According to GGA-PBEsol, In4GaAs3Sb2 (R3m) (+1.5% biaxial strain in the (11-20) plane) has a ΔE vs. the undeformed cell of 3.653 meV/atom and an average in-plane stress (σxx + σyy)/2 (tensile > 0) of 1.304 GPa.
At the MACE-MPA-0 (machine-learned potential) level, hexagonal WSi2 (P6222) (-0.5% uniaxial strain along [1-100]) shows a ΔE vs. the undeformed cell of 0.520 meV/atom and a uniaxial stress (tension positive) of -2.478 GPa.
According to r2SCAN+rVV10+SOC, Mg2SnPbS2Se2 (Cm) (+2% axial strain along [001] at fixed cross-section) has a ΔE vs. the undeformed cell of 2.270 meV/atom and a uniaxial stress (tension positive) of 1.537 GPa.
At the GGA-PBEsol level, pyrite-type zinc peroxide (-4.5% biaxial strain parallel to (001), zero out-of-plane strain) shows a ΔE vs. the undeformed cell of 51.82 meV/atom and an average in-plane stress (σxx + σyy)/2 (tensile > 0) of -21.68 GPa.
At the optB88-vdW level, ordered Mg0.6Zn0.4Se (I-4m2) (+3% strain applied along the [110] axis) shows a ΔE vs. the undeformed cell of 2.548 meV/atom and a uniaxial stress (tension positive) of 1.089 GPa.
At the r²SCAN level, ordered Cd0.25Hg0.75Te (Amm2) (strained +3.6% in shear between [001] and [100]) shows a ΔE vs. the undeformed cell of 2.683 meV/atom and a shear stress of 0.698 GPa.
At the PET-OMat-S (machine-learned potential) level, InBNAs (R3m) (strained +4.5% in shear between [1-100] and [0001]) shows a ΔE vs. the undeformed cell of 3.774 meV/atom and a shear stress of 1.863 GPa.
According to GFN1-xTB (tight binding), alpha-titanium (-0.8% strain applied along the [1-100] axis) has a ΔE vs. the undeformed cell of 0.389 meV/atom and a uniaxial stress (tension positive) of -1.375 GPa.
At the r²SCAN level, KVOBr3Cl (P1) (biaxial ε∥ = -0.75%, (001) plane) shows a ΔE vs. the undeformed cell of 0.137 meV/atom and an average in-plane stress (σxx + σyy)/2 (tensile > 0) of -0.112 GPa.
According to GGA-PBEsol, In3GaAl2N6 (P3m1) (biaxial ε∥ = -2.4%, (0001) plane) has a ΔE vs. the undeformed cell of 15.21 meV/atom and an average in-plane stress (σxx + σyy)/2 (tensile > 0) of -8.046 GPa.
According to PET-OMat-S+D3(BJ) (machine-learned potential), Rb2HgO2 (I4/mmm) (biaxial ε∥ = -3%, (110) plane) has a ΔE vs. the undeformed cell of 10.78 meV/atom and an average in-plane stress (σxx + σyy)/2 (tensile > 0) of -2.537 GPa.
At the r²SCAN level, CdHg5S2Se4 (P1) (+1% biaxial strain parallel to (001), zero out-of-plane strain) shows a ΔE vs. the undeformed cell of 2.011 meV/atom and an average in-plane stress (σxx + σyy)/2 (tensile > 0) of 1.118 GPa.
At the GGA-PBEsol level, In2C3N6 (C2/m) (+3% strain applied along the [100] axis) shows a ΔE vs. the undeformed cell of 1.984 meV/atom and a uniaxial stress (tension positive) of 1.805 GPa.
At the PET-MAD-S 1.6 (machine-learned potential) level, Hg2Mg2Se3Te (P-4m2) (-1.6% biaxial strain in the (100) plane) shows a ΔE vs. the undeformed cell of 3.112 meV/atom and an average in-plane stress (σxx + σyy)/2 (tensile > 0) of -1.048 GPa.
At the r²SCAN level, β-tellurium trioxide (+2.4% biaxial strain parallel to (0001), zero out-of-plane strain) shows a ΔE vs. the undeformed cell of 7.370 meV/atom and an average in-plane stress (σxx + σyy)/2 (tensile > 0) of 4.605 GPa.
According to PET-OMAD-S+D3(BJ) (machine-learned potential), MgCdTe2 (P-4m2) (+2.4% biaxial strain in the (001) plane, other dimensions held) has a ΔE vs. the undeformed cell of 9.851 meV/atom and an average in-plane stress (σxx + σyy)/2 (tensile > 0) of 1.912 GPa.
At the GGA-PBEsol level, ordered Al0.75Ga0.25P0.5As0.5 (Amm2) (+1.6% strain applied along the [100] axis) shows a ΔE vs. the undeformed cell of 1.957 meV/atom and a uniaxial stress (tension positive) of 1.807 GPa.
At the GGA-PBEsol level, InGa2BP4 (R3m) (biaxial ε∥ = +0.5%, (0001) plane) shows a ΔE vs. the undeformed cell of 0.525 meV/atom and an average in-plane stress (σxx + σyy)/2 (tensile > 0) of 0.872 GPa.
According to MACE-MPA-0 (machine-learned potential), NbMoN (P4/nmm) (-1% biaxial strain in the (001) plane) has a ΔE vs. the undeformed cell of 3.973 meV/atom and an average in-plane stress (σxx + σyy)/2 (tensile > 0) of -5.274 GPa.
At the r²SCAN level, NaLiAg2HfS4 (P-42m) (biaxial ε∥ = -1%, (001) plane) shows a ΔE vs. the undeformed cell of 1.154 meV/atom and an average in-plane stress (σxx + σyy)/2 (tensile > 0) of -0.755 GPa.
According to GGA-PBEsol, Al3Ga2Sb2As3 (Cm) (+0.5% biaxial strain in the (001) plane) has a ΔE vs. the undeformed cell of 0.444 meV/atom and an average in-plane stress (σxx + σyy)/2 (tensile > 0) of 0.565 GPa.
According to MACE-MPA-0 (machine-learned potential), LaCo2B2 (I4/mmm) (-3% biaxial strain parallel to (001), zero out-of-plane strain) has a ΔE vs. the undeformed cell of 30.42 meV/atom and an average in-plane stress (σxx + σyy)/2 (tensile > 0) of -13.68 GPa.
According to r2SCAN+SOC, ordered In0.5Ga0.25Al0.25As0.75P0.25 (Cm) (biaxial ε∥ = +1%, (001) plane) has a ΔE vs. the undeformed cell of 1.845 meV/atom and an average in-plane stress (σxx + σyy)/2 (tensile > 0) of 1.180 GPa.
According to r²SCAN, SrLaO4 (Cm) (+2.25% biaxial strain parallel to (100), zero out-of-plane strain) has a ΔE vs. the undeformed cell of 7.512 meV/atom and an average in-plane stress (σxx + σyy)/2 (tensile > 0) of 3.113 GPa.
At the r²SCAN level, B2NP (P-4m2) (biaxial ε∥ = -1.2%, (110) plane) shows a ΔE vs. the undeformed cell of 4.732 meV/atom and an average in-plane stress (σxx + σyy)/2 (tensile > 0) of -7.134 GPa.
At the rev-vdW-DF2 level, MgCdO2 (R-3m) (-1% biaxial strain in the (0001) plane) shows a ΔE vs. the undeformed cell of 2.098 meV/atom and an average in-plane stress (σxx + σyy)/2 (tensile > 0) of -2.771 GPa.
At the rMS-RPBEl level, zinc telluride (+0.5% strain applied along the [111] axis) shows a ΔE vs. the undeformed cell of 0.278 meV/atom and a uniaxial stress (tension positive) of 0.518 GPa.
According to r²SCAN, gallium(III) selenide (I41md) (biaxial ε∥ = +2.4%, (001) plane) has a ΔE vs. the undeformed cell of 7.474 meV/atom and an average in-plane stress (σxx + σyy)/2 (tensile > 0) of 1.697 GPa.
At the GGA-PBEsol level, Na2LaO6I (R-3) (-2% biaxial strain in the (11-20) plane) shows a ΔE vs. the undeformed cell of 6.232 meV/atom and an average in-plane stress (σxx + σyy)/2 (tensile > 0) of -3.718 GPa.
At the LDA level, Mg2Si (Fm-3m) (+2% biaxial strain in the (001) plane) shows a ΔE vs. the undeformed cell of 6.737 meV/atom and an average in-plane stress (σxx + σyy)/2 (tensile > 0) of 2.581 GPa.
At the r²SCAN level, ordered Si0.25Ge0.75O2 (P-4) (biaxial ε∥ = +1.2%, (001) plane) shows a ΔE vs. the undeformed cell of 0.529 meV/atom and an average in-plane stress (σxx + σyy)/2 (tensile > 0) of 0.453 GPa.
At the PET-OMat-S+D3(BJ) (machine-learned potential) level, SbNTe (P21/c) (biaxial ε∥ = +2%, (001) plane) (remark: doubtful: it relaxed to a cell whose proportions differ from the given one's by over 8%) shows a ΔE vs. the undeformed cell of 1.008 meV/atom and an average in-plane stress (σxx + σyy)/2 (tensile > 0) of 0.157 GPa.